DFT results

At the r2SCAN+rVV10 level, Y5SbTe5(001) in C2/m (top layer YTe, then YTe and YSb) shows an E_vac − EF of 2.77 eV. According to DFT (r2SCAN), Cu2NiF5(010) in Cmcm (top layer 2 F, then 2 Cu) has an E_vac − EF of 5.78 eV. At the DFT (r2SCAN) level, the (001) surface of Cr2TiS4 in C2/m (ending in S over Ti) shows an E_vac − EF of 4.87 eV. According to DFT (r2SCAN), WRu3(10-11) in P-6m2 (top layer W, then Ru) has an E_vac − EF of 4.77 eV. According to DFT (r2SCAN), Hf2MnFe3(0001) in R-3m (top layer 3 Fe, then Hf) has an E_vac − EF of 4.28 eV. According to DFT (r2SCAN), Sc2Fe3Al(0001) in P6_3/mmc (top layer Sc, then 3 Fe) has an E_vac − EF of 2.72 eV. According to DFT (r2SCAN), the (100) surface of Ta2Au in P42/mnm (ending in Au over 2 Ta) has an E_vac − EF of 4.71 eV. At the DFT (r2SCAN) level, CaCu4In(100) in F-43m (top layer 2 Cu, then In) shows an E_vac − EF of 4.21 eV. At the DFT (r2SCAN) level, Sc2Co12P7(10-10) in P-6 (top layer Co, then P, Co and Co) shows an E_vac − EF of 4.76 eV. At the DFT (r2SCAN) level, Sr2Au4GaSi3(100) in P-4m2 (top layer SrAu2GaSi, then SrAu2Si2) shows an E_vac − EF of 3.92 eV. According to DFT (r2SCAN), the (111) surface of HfPd in Pm-3m (ending in Pd over Hf) has an E_vac − EF of 3.82 eV. According to DFT (r2SCAN), the (011) surface of Hf2TiIr2In3 in Amm2 (ending in HfIn over In) has an E_vac − EF of 4.08 eV.